Simulation summary

## Ni6TaGeSi (space group P-6)
MACE-MPA-0 (machine-learned potential) results
remark: without LO-TO splitting
highest Γ-point phonon frequency: 317 cm^-1

## In2PSb (space group R3m)
SevenNet-l3i5 (machine-learned potential) results
remark: without LO-TO splitting
highest Γ-point phonon frequency: 296 cm^-1

## Mg2ZnS3 (space group Immm)
PBE results
remark: without LO-TO splitting
highest Γ-point phonon frequency: 285 cm^-1

## MgCdZnO3 (space group Cm)
SevenNet-l3i5 (machine-learned potential) results
remark: without LO-TO splitting
highest Γ-point phonon frequency: 524 cm^-1